Calculated properties

Within PBE0-D3(BJ)//ωB97X-D3(BJ), the gas-phase dissociative electron attachment e⁻ + GeMeEt → GeMe + C2H5⁻ (remark: not checked against measurements) is found to have a thermodynamic threshold (T = 0 K) of 2.87 eV.
the NH2⁻ + MoCl2 fragmentation channel in DEA to gaseous MoCl2(NH2) was studied in PBE0-D3(BJ)//ωB97X-D3(BJ) (remark: not checked against measurements), where its thermodynamic threshold (T = 0 K) equals 3.06 eV.
Within r²SCAN-D4//ωB97X-D3(BJ), the gas-phase dissociative ionization e⁻ + InCl(OH)2 → In(OH)2⁺ + Cl + 2 e⁻ (remark: not checked against measurements) is found to have a thermodynamic threshold (T = 0 K) of 11.48 eV.
Within PBE0-D3(BJ)//ωB97X-D3(BJ), the gas-phase ion-pair dissociation e⁻ + SiH2F → SiH2⁺ + F⁻ + e⁻ (remark: not checked against measurements) is found to have a thermodynamic threshold (T = 0 K) of 11.13 eV.
the gas-phase dissociative ionization e⁻ + GaMe2(nPr) → GaMe(nPr)⁺ + CH3 + 2 e⁻ was studied in B2GP-PLYP-D3(BJ)//ωB97X-D3(BJ) (remark: not checked against measurements), where its thermodynamic threshold (T = 0 K) equals 8.88 eV.
the gas-phase ion-pair dissociation e⁻ + IrCl(PF3)2 → Ir(PF3)2⁺ + Cl⁻ + e⁻ was studied in B2GP-PLYP-D3(BJ)//ωB97X-D3(BJ) (remark: not checked against measurements), where its thermodynamic threshold (T = 0 K) equals 8.54 eV.
Within B2GP-PLYP-D3(BJ)//ωB97X-D3(BJ), the reaction ZnClBr(g) + e⁻ → ZnBr⁻(g) + Cl(g) (remark: not checked against measurements) is found to have a thermodynamic threshold (T = 0 K) of 2.09 eV.
the reaction CoI(CO)(g) + e⁻ → Co(CO)⁺(g) + I(g) + 2e⁻ was studied in CCSD(T)//ωB97X-D3(BJ) (remark: not checked against measurements), where its thermodynamic threshold (T = 0 K) equals 10.35 eV.
the gas-phase dissociative ionization e⁻ + Mg(NEt2)(OH) → Mg(OH) + NEt2⁺ (rearranged) + 2 e⁻ was studied in ωB97M-V//ωB97X-D3(BJ) (remark: not checked against measurements), where its thermodynamic threshold (T = 0 K) equals 8.14 eV.
Within B2GP-PLYP-D3(BJ)//ωB97X-D3(BJ), the gas-phase DEA pathway from MoO2Cl2(OH2) to Cl plus a MoO2Cl(OH2)⁻ ion consisting of weakly bound subunits (remark: not checked against measurements; a ground state's spin is unsure) is found to have a thermodynamic threshold (T = 0 K) of 1.98 eV.
Within ωB97M-V//ωB97X-D3(BJ), the gas-phase dissociative ionization e⁻ + SnF4(SMe2) → SnF3(SMe2) + F⁺ + 2 e⁻ (remark: not checked against measurements) is found to have a thermodynamic threshold (T = 0 K) of 22.10 eV.
the gas-phase dissociative ionization e⁻ + InMe2(NSi2H6) → InMe(NSi2H6)⁺ + CH3 + 2 e⁻ was studied in PBE0-D3(BJ)//ωB97X-D3(BJ) (remark: not checked against measurements), where its thermodynamic threshold (T = 0 K) equals 8.93 eV.
the polar dissociation of an isolated Ni(CO)4 molecule to Ni(CO)3⁻ and CO⁺ by electron impact was studied in B2GP-PLYP-D3(BJ)//ωB97X-D3(BJ) (remark: not checked against measurements; spin-contaminated), where its thermodynamic threshold (T = 0 K) equals 14.81 eV.
Within B2GP-PLYP-D3(BJ)//ωB97X-D3(BJ), dissociative ionization of gaseous Rh(O)H2 into Rh(O)H + H⁺ + 2 e⁻ by electron impact (remark: not checked against measurements) is found to have a thermodynamic threshold (T = 0 K) of 15.70 eV.
the PF3⁺ + Pt + 2e⁻ fragmentation channel of gas-phase Pt(PF3) under electron ionization was studied in PBE0-D3(BJ)//ωB97X-D3(BJ) (remark: not checked against measurements; includes a large, rough spin-orbit shift; a ground state's spin is unsure), where its thermodynamic threshold (T = 0 K) equals 14.08 eV.
Within B2GP-PLYP-D3(BJ)//ωB97X-D3(BJ), the C2F5⁻ + (CF3)2CFCO fragmentation channel in DEA to gaseous C6F12O (parent molecule: perfluoro(2-methyl-3-pentanone)) (remark: not checked against measurements) is found to have a thermodynamic threshold (T = 0 K) of 1.37 eV.